Simulation summary

TiNbVIr (space group F$\bar{4}$3m), (110) facet, 8.7 Å thick film
functional: r2SCAN
surface energy: 2.6 J/m2

Cu2CdSiSSe3 (space group Cm), (010) surface, 11.9 Å film
functional: PBEsol
surface energy: 0.5 J/m2

TiAgIn (space group C2/m), (100) facet, 7.1 Å thick film
functional: PBEsol
remark: doubtful
spin polarisation near the Fermi level: 12.53 %

Mg5CrSi6O18 (space group Ima2), far pair
functional: r2SCAN+rVV10
net spin moment of the cell: 8 μB
largest spin moment on one atom: 3.302 μB

CaPb$_{7}$Se$_{8}$ (space group Fmm2), two solute atoms near each other
functional: r2SCAN
shortest distance between the two Ca atoms: 4.336 Å

TaCuGe (space group Pnma), (001) facet, 11.1 Å thick film
functional: r2SCAN
work function: 4.3 eV

Cu2SnCl6, Au substituting for Cu in a sheet, 1 in 8
functional: r2SCAN
ionization energy: 6.1 eV

WTi$_{2}$VC$_{4}$ (space group R$\bar{3}$m), neutral vanadium antisite on the W site, cell size N$_{atoms}$ = 32
functional: r2SCAN
density of states within about 0.4 eV of the Fermi level: 0.376 states/eV per atom

Hf$_{2}$Ni$_{2}$Sn (space group P4$_{2}$/mnm), (100) facet, 3.5 Å thick film
functional: PBEsol
surface energy: 2.1 J/m2

SrBi$_{2}$O$_{4}$ (space group R$\bar{3}$m), atomically thin sheet, 1-layer slab
functional: rVV10
hole mass (harmonic mean over directions): 0.944 m_e

SrMg$_{4}$AgZn$_{2}$ (space group R$\bar{3}$m), neutral Mg self-interstitial, 32-atom simulation cell, with respect to the elemental phases
functional: SOGGA
remark: doubtful: it includes the strain energy of another functional's geometry
defect formation energy: 0.5 eV

V2MoMn (space group P4/mmm), neutral Mo-on-Mn antisite, 32-atom cell, from the pure elements
functional: PET-OMat-S (machine-learned potential)
defect formation energy: 0.3 eV

SrMg$_{2}$As$_{2}$ (space group P$\bar{3}$m1), (11$\bar{2}$0) facet, 8.8 Å thick film
functional: MACE-MPA-0 (machine-learned potential)
surface energy: 0.7 J/m2

Pd$_{8}$Sn$_{3}$Pb (space group Pm)
functional: PBEsol
mean distance from Sn to its 10 nearest neighbours: 2.782 Å
mean distance from Pb to its 10 nearest neighbours: 2.822 Å

rhombohedral Bi (space group R$\bar{3}$m), substitutional Sn atom, on 1 of 32 sublattice sites
functional: HSE06
remark: doubtful
density of states within about 0.4 eV of the Fermi level: 0.191 states/eV per atom

Au2Cu8Ge, (100) film, about 13 Å thick (on the ordered crystal's own axes), with Pt for the outermost Au
functional: HSE06
density of states within about 0.2 eV of the Fermi level: 0.253 states/eV per atom